Computed values

1. single Cu adatom at a B-type step on Cu(111) with Ag in every other edge site: r²SCAN+rVV10 (remark: this method missed its lab check on metal adatoms; the added element's arrangement is assumed; one such structure, met by chance) adsorption energy from the free atom, once it has entered or rearranged the surface -4.125 eV